Calculated properties

amorphous Si3N4 substrate covered with NH2 at 4.3 per nm² and NH at 4.3 per nm², etch step (*N)SiF3 + HF(g) + NH3(g) → *NH + NH3(g) + SiF4(g) (HF breaking the last Si-N back bond, with NH3 as the proton's relay; once the site has reacted with 2 HF), at the Si that starts bonded to F at 1.58, F at 1.58, F at 1.58 and N at 1.67 Å, whose 1.67 Å bond breaks, 1.16 nm² cell
functional: transition-state theory on r2SCAN+rVV10
remark: this method missed its lab check on barriers; its edge-sharing tetrahedra may be unusually reactive; one patch of a glass that a learned potential made; one site of one small amorphous model; the products lie above the transition state; the surface is metastable, as it has a lower form
log₁₀ k, k in s⁻¹, for crossing the barrier from an intermediate at 25 °C: 3.8
log₁₀ k, k in s⁻¹, for crossing the barrier from an intermediate at 250 °C: 7.7
log₁₀ k, k in s⁻¹, for crossing the barrier from an intermediate at 600 °C: 9.8

hydroxylated α-cristobalite SiO2(101) with 4.9 single silanols per nm², reaction O-SiHCl2* + H2O → O-SiHCl(OH)* + HCl (co-reactant's ligand exchange; following O-H* + SiHCl3 → O-SiHCl2* + HCl; the grafted Si is bonded to one O of the surface), 1.63 nm² cell
functional: transition-state theory on HSE06-D3(BJ)//r2SCAN+rVV10
remark: r2SCAN+rVV10 missed its lab check on barriers
lg(k/s⁻¹), adsorbed state → TS, at 300 °C: 7.7
lg(k/s⁻¹), adsorbed state → TS, at 400 °C: 8.4